Computed values

- Al₈P₆AsSb (space group Amm2), Se(As) center, 1 in 4: r²SCAN lattice constant a 7.897 Å, b 7.909 Å, c-axis lattice parameter 11.15 Å, ⟨d⟩ from the doped site to its 4 NNs 2.503 Å, change in average atomic volume -0.234 %
- AlZrTaO₆ (space group P4₂nm), neutral Oᵢ center, 36-atom cell, from the pure elements: r²SCAN formation energy E_f 1.4 eV
- PtPS (space group P213): HSE calculated bandgap 0.0 eV
- RuPtNi2 (space group P4/mmm): GGA-PBEsol electronic DOS in a window of about ±0.2 eV centered on the Fermi energy 1.115 states/eV per atom, G_VRH 124.9 GPa, VRH Young's modulus 325.4 GPa, second-order elastic constant C11 470.4 GPa, second-order elastic constant C12 159.3 GPa, second-order elastic constant C13 216.7 GPa
- Cr2HfZrN4 (space group R3m), C substituting for N (site 4 of 8), 12.5% C: TM electronic DOS in a window of about ±0.4 eV centered on the Fermi energy 0.320 states/eV per atom, spin polarization near the Fermi level -10.37 %, total spin magnetic moment of the cell 7.974 Bohr magnetons, maximum spin magnetic moment on a single atom 2.201 Bohr magnetons
- YbCuAl₂ (space group C2/m): N12 electronic DOS in a window of about ±0.4 eV centered on the Fermi energy 0.411 states/eV per atom
- Cs₂IrClBr₅ (space group I4mm), (100) surface, 11.0 Å film: HSE IP 6.9 eV
- Ag2Zn7 (space group P-31m), Cd substituting for Ag, 1 in 6: LDA (remark: doubtful: it includes the strain energy of another functional's geometry) substitution energy 0.6 eV
- nickeline (nickel arsenide), neutral V(As) center, 32-atom cell, Ni-rich: PET-OMat-S (machine-learned potential) formation energy E_f 0.9 eV
- Co2Ag3Al3 (space group Cm), (010) surface, 4.3 Å film: r²SCAN (remark: doubtful) γ_surf 1.5 J/m²
- BeHgZn3Te5 (space group Imm2), (100) surface, 4.3 Å film: N12 (remark: doubtful: it includes the strain energy of another functional's geometry) γ_surf 0.1 J/m²
- Bi₂SeO₆ (space group Ccce), (110) surface, 10.7 Å film: HSE mean distance to the closest neighbouring atom 1.873 Å, separation of the film's two opposite outermost atomic planes 10.48 Å, min. internuclear distance 1.612 Å
- ScInSi₂O₇ (space group Imma): GGA-PBEsol B0 252 GPa
- Sr₃Pt₇Au₂ (space group C2/m), Cd(Au) center, 1 in 6: HISS electronic DOS in a window of about ±0.4 eV centered on the Fermi energy 0.383 states/eV per atom
- Ta₃B₄ (space group Immm), S(B) center (3-fold site), 1 in 20: GGA-PBEsol substitution energy 5.0 eV
- Sr₂Pd₄P₃ (space group I-4m2), Cl(P) center (4-fold site), 1 in 15: GGA-PBEsol electronic DOS in a window of about ±0.4 eV centered on the Fermi energy 0.403 states/eV per atom